According to r²SCAN+rVV10, triclinic C2H9ClFeN3O3S (P-1) has a number of 3p electrons per chlorine atom in filled states of 5.7 and an occupied Cl 3p band center relative to the valence band maximum of -1.65 eV.
At the DFT (r2SCAN) level, rhombohedral InZn3Pd4 (R-3m) shows a V/N of 14.9 Å3/atom.
According to DFT (r2SCAN), Sr2CaWO6 (C2/m) has a Ca quadrupolar coupling constant CQ (absolute value) of 1.35 MHz, a highest pure quadrupole resonance frequency of calcium of 0.289 MHz, a principal EFG component Vzz at the W site of 2.99 ×10²¹ V/m² and a quadrupole asymmetry parameter for tungsten of 0.91.
According to DFT (r2SCAN), triclinic calcium thorium phosphate (P-1) has a CBM effective mass of 20.00 m₀.
At the DFT (r2SCAN) level, Mg5Pd6Cu (Immm) shows a DOS at EF of 0.33 per eV per atom.
At the r²SCAN+rVV10 level, Cs2H2Te (C2/c) shows a hole eff. mass (13° from [10−1]) of 2.6 m₀, a hole effective mass along the b axis of 3.2 m₀ and a hole eff. mass (15° from [101]) of 3.5 m₀.
According to DFT (r2SCAN), Sc4MgPd2Zn (R-3m) has a principal EFG component Vzz at the Mg site of -0.63 ×10²¹ V/m², a quadrupole asymmetry parameter for magnesium of 0.00, a Mg quadrupolar coupling constant CQ (absolute value) of 3.02 MHz, a highest pure quadrupole resonance frequency of magnesium of 0.905 MHz, a principal EFG component Vzz at the Pd site of -0.58 ×10²¹ V/m² and a quadrupole asymmetry parameter for palladium of 0.00.
According to DFT (r2SCAN), orthorhombic chromium disilicide (Fddd) has a CBM effective mass of 0.55 m₀. In experiments on CrSi2 (C40, P6222), the electron mass is 20.2 m_e (density-of-states).
At the r²SCAN+rVV10 level, orthorhombic CsSi3As3 (Pbam) shows a V/N of 27.3 Å3/atom.
According to r²SCAN + SOC, monoclinic InAgTeSe (Cc) has a r2SCAN band gap with spin-orbit coupling of 0.37 eV.
At the DFT (r2SCAN) level, monoclinic CdPbK2F6 (P2_1/c) shows a ΔEf of -2.69 eV per atom.
At the DFT (r2SCAN) level, CdHf2TeO8 (Cmmm) shows an average partial charge on cadmium by Bader partitioning of 1.39 e, an average partial charge on hafnium by Bader partitioning of 2.74 e, an average partial charge on tellurium by Bader partitioning of 3.51 e and an average partial charge on oxygen by Bader partitioning of -1.30 e.
According to r²SCAN+rVV10, monoclinic WNb2Se6 (C2/m) has an unscreened free-carrier plasma energy ħω_p of 1.69 eV, a smallest eigenvalue of the unscreened plasma frequency tensor of 0.93 eV, an energy of the lowest plasmon mode of 21.05 eV, a solar absorptivity of the opaque material of 61 %, a daylight transmittance of a 10 nm film of 34 % and a hyperbolic bandwidth of 0.00 eV.
According to DFT (r2SCAN), monoclinic Pt2Sr3Si4 (C2/m) has a minimum platinum–silicon bond distance d_min of 2.35 angstrom and a minimum strontium–silicon bond distance d_min of 3.31 angstrom.
At the DFT (r2SCAN) level, orthorhombic Zn3Mg8Sr3 (Immm) shows an unscreened free-carrier plasma energy ħω_p of 4.11 eV, a smallest eigenvalue of the unscreened plasma frequency tensor of 3.54 eV, an energy of the lowest plasmon mode of 9.96 eV, a Q_LSP (−ε′/ε″) at 633 nm of 1.2, a solar absorptivity of the opaque material of 26 % and a daylight transmittance of a 10 nm film of 32 %.
According to r²SCAN+U, trigonal MnZnMgF6 (P-31c) has a ΔEf of -3.12 eV per atom.
According to DFT (r2SCAN), orthorhombic Pd2IrTa (Amm2) has a ΔEf of -0.52 eV per atom.
At the r²SCAN+rVV10 level, monoclinic C10H17N3O4 (P2_1) shows a me* (DOS) of 7.8 m₀, a NC (300 K) of 5.5e+20 cm^-3, a ΔE to next CB of 0.00 eV, a hole effective mass mh* of 15 m₀, a hole DOS effective mass of 12 m₀ and an effective valence band density of states (300 K) of 1e+21 cm^-3.
At the DFT (r2SCAN) level, trigonal IrMgLaO6 (P312) shows a reflectivity (450 nm) of 39 %, a reflectivity (550 nm) of 40 %, a reflectivity (633 nm) of 31 % and a reflectivity (650 nm) of 30 %.
According to r²SCAN+rVV10, monoclinic Pb2Tl3Br8 (C2/m) has a minimum lead–bromine bond distance d_min of 2.97 angstrom and a minimum thallium–bromine bond distance d_min of 3.10 angstrom.
According to r²SCAN+rVV10, monoclinic H4OF2 (P2_1/c) has a calculated VBM–CBM gap of 7.94 eV.
According to r²SCAN+rVV10, monoclinic Bi5Sn2In5 (C2/m) has a ΔEf of 0.09 eV per atom.
According to DFT (r2SCAN), MnRu3Si2 (P4/mmm) has an average partial charge on manganese by Bader partitioning of 0.72 e, an average partial charge on ruthenium by Bader partitioning of -0.79 e and an average partial charge on silicon by Bader partitioning of 0.83 e.
According to r²SCAN+rVV10, tetragonal Eu2CaAsCl3 (P4/mmm) has an absorptive part of the interband relative permittivity at 3 eV of 2.7 and an absorptive part of the interband relative permittivity at 5 eV of 2.8.
According to DFT (r2SCAN), triclinic Pd13Si2 (P-1) has a bulk resistivity times mean free path along the axis where the product is largest of 16.8 ×10⁻¹⁶ Ω m².
According to DFT (r2SCAN), monoclinic Fe2Zr2Sc3 (C2/m) has a DOS at EF of 0.90 per eV per atom.
According to r²SCAN+U, rhombohedral NiLa2Ba2Te2O12 (R-3) has a me* (DOS) of 2.6 m₀, a NC (300 K) of 1.1e+20 cm^-3, a CB1–CB2 separation within the CBM spin channel of 0.13 eV, a hole effective mass mh* of 5.4 m₀, a hole DOS effective mass of 5.3 m₀ and an effective valence band density of states (300 K) of 3.1e+20 cm^-3.
At the DFT (r2SCAN) level, monoclinic HfCu2Se3 (C2/m) shows an elastic constant C44 of 19.1 GPa, an elastic constant C55 of 26.3 GPa, an elastic constant C66 of 24.0 GPa, an elastic constant C15 of 16.6 GPa, an elastic constant C25 of 8.9 GPa and an elastic constant C35 of 9.4 GPa.
According to r²SCAN + SOC, triclinic C16H18Cl2N2OZn (P-1) has a spin-splitting energy ΔE (VB) of 0.00 meV, a VB spin-splitting coefficient α of 0.00 eV Å, a spin-splitting energy ΔE (CB) of 0.00 meV and a SOC-induced spin-splitting parameter α (conduction band) of 0.00 eV Å.
According to DFT (r2SCAN), orthorhombic InNi4Y (Cmmm) has an unscreened plasma frequency of 3.99 eV, an RMS Fermi velocity of 3.81 ×10⁵ m/s, a resistivity–mean free path product (ρλ) of 12.6 ×10⁻¹⁶ Ω m², a minimum plasma energy ħω_p of 3.96 eV, a largest principal value of ωp of 4.03 eV and a ρλ product along the best axis of 11.9 ×10⁻¹⁶ Ω m².
At the DFT (r2SCAN) level, K3YSb2O6 (P-3m1) shows a principal EFG component Vzz at the O site of 7.51 ×10²¹ V/m², a quadrupole asymmetry parameter for oxygen of 0.17, an O quadrupolar coupling constant CQ (absolute value) of 4.65 MHz and a highest pure quadrupole resonance frequency of oxygen of 1.39 MHz.
According to r²SCAN+rVV10, monoclinic Ba2GeTe3 (C2/c) has a Ge quadrupolar coupling constant CQ (absolute value) of 41.4 MHz and a highest pure quadrupole resonance frequency of germanium of 6.89 MHz.